Computed values

- KLiMnF4 (P6_3): PBE+U ΔE_f -2.97 eV per atom
- MgNiO2 (R-3m): PBE ΔE_f -1.62 eV per atom
- CdHg4S5 (I-4m2): PBEsol ΔE_f -0.27 eV per atom
- Ge11Sn (P3m1): LDA ΔE_f 0.02 eV per atom
- Li4NbZn3O8 (R-3m): r2SCAN (remark: doubtful: it includes the strain energy of another functional's geometry) ΔE_f -2.01 eV per atom
- In6TeSe2S3 (Cm): PBE+D3(BJ) ΔE_f -0.49 eV per atom
- Ta2VMoC2 (P3m1): PBEsol ΔE_f -0.49 eV per atom
- Co2Ge (Pnma): PBEsol (remark: doubtful: it includes the strain energy of another functional's geometry) ΔE_f -0.20 eV per atom
- Fe3SbO7 (R3m): PBE ΔE_f -1.06 eV per atom
- Cs2WBr3I3 (R3m): LAK (remark: doubtful: it includes the strain energy of another functional's geometry) ΔE_f -1.16 eV per atom
- Ag2GeS3 (Cc): optB88-vdW ΔE_f -0.34 eV per atom; vs measured: Ag2GeS3 (Cmc21): formation enthalpy -198 kJ/mol (298 K, EMF)
- AgHV2O6 (R3): PBE (remark: doubtful: it includes the strain energy of another functional's geometry) ΔE_f -1.52 eV per atom
- Al2B2SbP3 (Fmm2): PBEsol ΔE_f -0.06 eV per atom
- HfTaN (Pm), Pm order with 42% unlike pairs: LAK (remark: doubtful: it includes the strain energy of another functional's geometry) ΔE_f -1.13 eV per atom
- In2Ga5P2Sb5 (Cm): PET-OMat-S (machine-learned potential) ΔE_f -0.14 eV per atom
- ordered Cd0.75Hg0.25Se (Pm): PBE+D3(BJ) ΔE_f -0.44 eV per atom